First-principles data

## gaseous GeH2FCl⁻, doublet, anion of: chlorofluorogermane
ωB97X-D3(BJ) results
H-Ge-H angle: 109 degrees

## amorphous oxide with a metal composition of In:Ga:Zn = 10:1:1, In atom (bonded to 6 O; 3.26 Å from the defect) at interstitial H (charge -1; as H on metal; nearest metals Zn at 1.8 Å, In at 2.0 Å, In at 2.1 Å, Zn at 3.2 Å and In at 3.3 Å)
HSE06 on r2SCAN geometries results
remark: such values missed their lab check, which had only other elements; a learned potential made the glass; usually not the lowest form at this charge
quadrupole coupling C_Q of ¹¹⁵In: 159 MHz

## interstitial H near the interface of Al2O3 on Al0.25Ga0.75N(0001), 5.0 Å into the Al0.25Ga0.75N from interface 2, the N face, (000-1), of Al0.25Ga0.75N against Al2O3, bonded to 1 Ga + 1 N at charge +1, bonded to 1 Al + 2 Ga at charge -1
HSE06 hybrid DFT results
remark: one site in one model; this method missed its lab check; includes rebonding
mass-weighted displacement ΔQ between the charge states (+1/-1): 7.7 amu^½ Å

## amorphous GaZnO_x (Ga/Zn = 1/1), O atom (bonded to 1 Ga and 3 Zn; to 1 Ga and 2 Zn without the defect; 3.22 Å from the defect) at an O vacancy holding two H (charge +2; as one H on metal and a hydroxyl; the missing O was bonded to 2 Ga and 2 Zn; nearest metals Ga at 1.8 Å, Zn at 2.6 Å, Zn at 2.9 Å, Ga at 3.0 Å and Zn at 3.1 Å)
r2SCAN meta-GGA results
remark: such values missed their lab check; a learned potential made the glass; the sign means little, as η is near 1
quadrupole coupling C_Q of ¹⁷O: 2.86 MHz
field-gradient asymmetry η: 0.98

## P-doped silica glass (PSG, atomic P/Si = 1/8, Si₃₂P₄O₇₄ supercell), reaction Si-O + HCl → Si-Cl + H-O of one molecule with one Si-O bond, one site chosen for a low-lying TS, d(Si–O) = 1.63 Å, ∠Si–O–Si = 127°, 4 O on the attacked Si, 2 Si on the leaving O
r2SCAN+rVV10 results
remark: this method missed its lab check on reaction energies; the glass is a bond-switching model
free energy of reaction (each gas at 1 bar, 25 °C): 0.74 eV
free energy of reaction (each gas at 1 bar, 400 °C): 1.30 eV
free energy of reaction (each gas at 1 bar, 900 °C): 2.00 eV

## O vacancy holding one H in amorphous In-Ga oxide (In:Ga = 1:2)
HSE06 (relaxed in HSE06) results
remark: a learned potential made the glass; not checked against measurements
standard deviation over sites of the lowest single-hop barrier (charge +1, H moves among the metals): 0.74 eV
standard deviation over sites of the lowest single-hop barrier (charge +1, from H on metal to a hydroxyl): 0.23 eV

## 2H-MoTe2 (P63/mmc) with Ta on 3.12% of the Mo sites (4.1×10²⁰ cm⁻³), bulk layered crystal, periodic array of neutral dopants, at the undoped r2SCAN+rVV10 lattice, no spin-orbit coupling
r2SCAN on r2SCAN+rVV10 geometries results
remark: the same calculation in HSE06 missed its lab check
optical effective mass (undoped host with as many holes in rigid bands): 1.33 m_e
unscreened plasma energy (undoped host with as many holes in rigid bands): 0.649 eV

## O⁻ formation from gas-phase PbOF⁻ by neutral loss of PbF
ωB97M-V//ωB97X-D3(BJ) results
remark: not checked against measurements
dissociation energy at 0 K: 3.97 eV

## Cl-covered Mo(110) (3.6 Cl atoms per nm² on the terrace), etch step *MoCl3 + *Cl → MoCl4(g) (the Mo is an adatom, and takes Cl from the terrace), in-plane supercell area: 1.12 nm2
rev-vdW-DF2//r2SCAN+rVV10 results
remark: not checked against measurements; the open-shell product is less sure
overall barrier (largest rise from any state to a later one, desorption included): 5.60 eV

## zinc-blende InSb, ruthenium interstitial
DD-RSH-CAM results
remark: the guest may have taken a host atom's site
distance from the Ru atom to its nearest neighbour, Sb (charge +1): 2.61 Å
distance from the Ru atom to its nearest neighbour, In (charge 0): 2.61 Å

## amorphous In-Ga-Zn oxide (In:Ga:Zn = 4:1:1), O atom (bonded to 2 In and 1 Ga at 1.85 to 2.17 Å), defect-free, quenched sample 2
r2SCAN meta-GGA results
remark: such values missed their lab check; a learned potential made the glass
quadrupole coupling C_Q of ¹⁷O: 4.38 MHz
field-gradient asymmetry η: 0.21

## gas-phase reaction AlEt2Cl + NH3 → AlEt2(NH2) + HCl
CCSD(T)//PBE0-D3(BJ) results
remark: not checked against measurements
reaction enthalpy at 298 K: 71.2 kJ/mol

## gas-phase reaction SiH3(dmp) → SiH3 + dmp, dmp: 3-dimethylaminopropyl
ωB97M-V//PBE0-D3(BJ) results
remark: not checked against measurements
bond dissociation enthalpy at 298 K: 368.1 kJ/mol
Gibbs energy of reaction at 298 K and 1 bar: 311 kJ/mol
Gibbs energy of reaction at 500 K and 1 bar: 271 kJ/mol
Gibbs energy of reaction at 700 K and 1 bar: 232 kJ/mol

## non-resonant production of the fragment ion pair In⁺ + SH⁻ by electron impact on gaseous In(SH)
r2SCAN-D4//ωB97X-D3(BJ) results
remark: not checked against measurements
thermochemical threshold energy at 0 K: 6.91 eV

## gaseous Mo(PhEt)(CO)3, name: tricarbonyl(ethylbenzene)molybdenum
binary-encounter-Bethe (BEB) theory on Hartree-Fock orbitals with an ωB97M-V threshold results
remark: not checked against measurements; Hartree-Fock's electronic state may differ from DFT's
peak total electron-impact ionization cross section: 30.4 Å²
electron energy at the peak of the ionization cross section: 80 eV

## amorphous SiBCN with 8% H (modelled as Si28B24N54C8H10), reaction Si-C + H2O → Si-OH + H-C of one molecule with one Si-C bond, at one 1.81 Å bond picked as typical, with the attacked Si bonded to 2 N and 2 C, and the leaving C to 2 B and 2 Si at angles of 81°, 104° and 132° to the bond, at the transition state
r2SCAN+rVV10 results
remark: the glass is a bond-switching model; other bonds change too; the attacked bond doesn't fully break
imaginary wavenumber with the rest of the glass held still: 380 cm-1
distance from the attacked Si to the leaving C: 1.90 Å
distance from the attacked Si to the molecule's O: 1.95 Å
distance from the molecule's O to the transferred H: 1.39 Å
distance from the leaving C to the transferred H: 1.19 Å

## clean Ru(0001) surface, reaction [C2H5S]* + Ru(tmm)(CO)3 → [C2H5S]Ru(tmm)(CO)2* + CO (Ru(tmm)(CO)3 = tricarbonyl(trimethylenemethane)ruthenium) at a full inhibitor layer of ethanethiol (bound by EtSH → C2H5S* + ½ H2; 6.3 per nm²), less one molecule per cell,, 1.57 nm² supercell, gas pressure 10 Pa
transition-state theory on rev-vdW-DF2//r2SCAN+rVV10 results
remark: not checked against measurements; from a constrained structure, not a true saddle; other bonds change too; the top may be a constrained point on the way into the layer; with estimated vibrations
log10 of the rate constant of the reaction from the adsorbed state in s⁻¹ (250 °C): -15.4

## gaseous Ir(OAc)2, name: bis(acetato)iridium
ωB97M-V//ωB97X-D3(BJ) results
Ir 5d share of the orbital emptied by vertical ionization: 79 %
Ir 6s share of the orbital emptied by vertical ionization: 12 %
C 2p share of the orbital emptied by vertical ionization: 4 %
root-mean-square radius of the orbital emptied by vertical ionization: 1.3 Å

## gas-phase AuS homolysis to Au and S
PBE0-D3(BJ)//ωB97X-D3(BJ) results
remark: not checked against measurements; includes a large, rough spin-orbit shift
bond dissociation energy at 0 K: 2.75 eV

## amorphous In-Zn oxide (In:Zn = 1:3), Zn atom (bonded to 5 O at 2.08 to 2.17 Å), defect-free, quenched sample 3
HSE06 on r2SCAN geometries results
remark: such values missed their lab check; a learned potential made the glass
quadrupole coupling C_Q of ⁶⁷Zn: 20.4 MHz

## β-Si₃N₄(0001) covered with NH₂ (6.0 nm⁻²) and NH (6.0 nm⁻²), band of the scissor of NH2 bonded to Si (7 modes per cell) at the reacting site before the step N-H* + MoCl5 → N-MoCl4* + HCl, slab model with a cell area of 1.5 nm²
rev-vdW-DF2 results
remark: not checked against measurements
infrared intensity (per cell, field normal to the surface): 200 km/mol

## a-HfO₂ with an OH site density of 6.7 sites/nm², reaction O-H* + Ru(EtCp)2 → O-Ru(EtCp)* + EtCpH (Ru(EtCp)2 = bis(ethylcyclopentadienyl)ruthenium) at a full inhibitor layer of ethanol (bound by EtOH + OH* → C2H5O* + H2O; 5.9 per nm²), 1.19 nm² periodic slab model
rev-vdW-DF2//r2SCAN+rVV10 results
remark: not checked against measurements; from a constrained structure, not a true saddle; one patch of a glass that a learned potential made
transition-state energy (relative to the separated reactants): 6.23 eV
activation barrier (from the adsorbed state): 6.94 eV
shift of the transition-state energy by the inhibitor (inhibited less uninhibited surface, each at its best site): 5.42 eV

## amorphous InGaZnO4 of low density (5.53 g/cm³), O atom (bonded to 1 In and 3 Ga at 1.87 to 2.31 Å), defect-free, quenched sample 7
LAK on r2SCAN geometries results
remark: such values missed their lab check; a learned potential made the glass
quadrupole coupling C_Q of ¹⁷O: 3.61 MHz

## AlMe2Cl adsorbed on hydroxylated α-Al2O3(1-102), with 4.1 terminal OH and 4.1 bridging OH per nm², molecularly adsorbed at 0.82 per nm²
r2SCAN+rVV10 results
deformation energy of the surface: 0.84 eV
deformation energy of the adsorbate: 0.66 eV
interaction energy of the deformed adsorbate and surface: -3.91 eV
nonlocal dispersion term of the adsorption energy: -0.38 eV

## pristine (100) surface of TiN, (2,4-dimethylpentadienyl)(ethylcyclopentadienyl)ruthenium adsorbed on a full inhibitor layer of pyridine (bound by pyridine → C5H4N* + ½ H2; 4.5 per nm²), less one molecule per cell,, 1.78 nm² periodic slab model
optB88-vdW//r2SCAN+rVV10 results
remark: not checked against measurements; its electronic state is in doubt
molecular adsorption energy (negative if bound): -0.87 eV

## wurtzite GaN (P63mc), interstitial Ni
r2SCAN with HSE06 band edges results
remark: a lower state may be missing; a further charge may be stable
highest stable charge: 2 e
lowest stable charge: 0.00 e

## ZrNiGa (P-62m)
r2SCAN meta-GGA results
remark: not checked against measurements; the lattice has imaginary phonons at 295 K in one or more functionals
Fermi surface area summed over both spins: 12.2 Å⁻²
mean Fermi velocity: 4.24 ×10⁵ m/s
density of states at the Fermi level: 0.284 states/(eV atom)

## first transition state in the aqueous cleavage of the Si-O bond of Si(OSiH3)F2-OSiH3 (a cluster model of SiO2) by two HF, 3 further explicit waters, etchant at 1 mol/L, its parts already together, associative path; at this point: Si-F forms
B3LYP-D4/C-PCM results
Si-O distance (bond to the leaving group): 1.615 Å
magnitude of the imaginary frequency: 149 cm-1
Si-F distance (forming bond): 2.220 Å
angle between the forming bond and the bond to the leaving group: 82 degrees

## GaAs(110) slab, initially bare, with Cl surface coverage of 4.4 atoms per square nanometre, in-plane supercell area: 1.35 nm2
HSE06//r2SCAN+rVV10 results
remark: a rebuilt layer, which a real surface needn't reach; r2SCAN+rVV10 missed its lab check on level shifts
shift of the vacuum level from the unmodified surface (against the potential deep in the slab): 0.89 eV

## gaseous [ZnBr2]2, name: zinc dibromide dimer
ωB97X-D3(BJ) results
zero-point energy: 0.115 eV
lowest harmonic wavenumber: 14 cm-1
highest harmonic wavenumber: 352 cm-1

## Si(100)(2×1)-Cl, one Cl atop each dimer atom, in-plane supercell area: 1.18 nm2
HSE06//r2SCAN+rVV10 results
highest occupied level of the slab's upper half (relative to vacuum): -6.52 eV
lowest unoccupied level of the slab's upper half (relative to vacuum): -4.80 eV

## cleavage of the AlCl–CF₃ bond in gas-phase Al(CF₃)Cl
r2SCAN-D4//ωB97X-D3(BJ) results
remark: not checked against measurements
bond dissociation energy at 0 K: 1.40 eV